{"formula": "monoclinic Cs2Mo3O10", "sg": "C2/c", "case": "temperature: 300", "xc": "Boltzmann equation in r2SCAN", "mean width of the phonons, as a share of their frequency, at 300 K by the Boltzmann equation in r2SCAN [%]": 26.0}
{"formula": "tetragonal Rb3YF6", "sg": "I4/mmm", "xc": "HSE06, of the electrons alone, at long wavelengths", "birefringence": 0.027, "refractive index": 1.345}